Computed values

Formula; Symmetry; System; experiment; Theory; Result
NbMo4Pt2Cu; P-4m2; neutral Nb vacancy, 32-atom cell; -; HSEsol; N(E) within ~0.4 eV of EF 0.666 states/eV per atom
O5RuW; Amm2, no. 38; N_O (next to 1 Ru and 2 W), under -0.75% of biaxial strain in the (100) plane (on the ordered crystal's own axes), 20% N; -; MS2; N(E) within ~0.4 eV of EF 0.404 states/eV per atom
MnNi3; R-3m, no. 166; -; MnNi3 (Pm-3m): ordered moment = 3.18 μB (for Mn, ordered alloy, average Mn moment); DFT-r2SCAN; "N(E) within ~0.4 eV of EF 0.689 states/eV per atom; spin polarization P close to the Fermi level -44.45 %; max. atomic spin moment ms 3.613 Bohr magnetons"
Ir2Si; Fm-3m, no. 225; Pb_Si, 1 in 8; -; DFT-PBEsol; N(E) within ~0.4 eV of EF 0.848 states/eV per atom
Ga6Ir2Rh; P-3m1, no. 164; V_Ir×, 36-atom cell; -; WC; N(E) within ~0.4 eV of EF 0.430 states/eV per atom
Mo3Ta2; P4/mmm, no. 123; Nb_Mo (site 2 of 4), 8.33% Nb; -; DFT-PBEsol; N(E) within ~0.4 eV of EF 0.669 states/eV per atom
CInSc2; R-3m, no. 166; Sn_In, 1 in 7; -; MS-B86bl; N(E) within ~0.4 eV of EF 0.437 states/eV per atom
Pt2RuTa; P4/mmm, no. 123; W_Ta, 1 in 8; -; DFT-HSE06; N(E) within ~0.4 eV of EF 0.428 states/eV per atom
La8Ge5Bi; I-4; neutral Ge vacancy (site 1 of 2), 28-atom cell; -; rev-vdW-DF2; N(E) within ~0.4 eV of EF 0.869 states/eV per atom
CaLa2NSn; P4/mmm, no. 123; V_La×, 30-atom cell; -; DFT-PBEsol; N(E) within ~0.4 eV of EF 0.373 states/eV per atom
C5MoSi3W; Cm, no. 8; -; -; DFT (LDA); N(E) within ~0.4 eV of EF 0.366 states/eV per atom
Ba2Nb5O9; P4/mmm; -; -; rev-vdW-DF2; N(E) within ~0.4 eV of EF 0.209 states/eV per atom
Nb12Sb3Ta; Pmmm, no. 47; V_Nb× (site 1 of 5), 32-atom cell; -; r²SCAN+SOC; N(E) within ~0.4 eV of EF 0.796 states/eV per atom
6R-TaSe2; R3m; -; -; r²SCAN+SOC; N(E) within ~0.4 eV of EF 0.527 states/eV per atom
NbGe2; P6422; W substituting for Nb, 1 in 9; -; DFT-HSE06; N(E) within ~0.4 eV of EF 0.277 states/eV per atom
Ce2MgSi2; P4/mbm, no. 127; Ca_Mg, 1 in 6; -; DFT-PBEsol; "N(E) within ~0.4 eV of EF 3.370 states/eV per atom; net magnetic moment of the simulation cell (spin only) 6.766 Bohr magnetons; max. atomic spin moment ms 0.509 Bohr magnetons"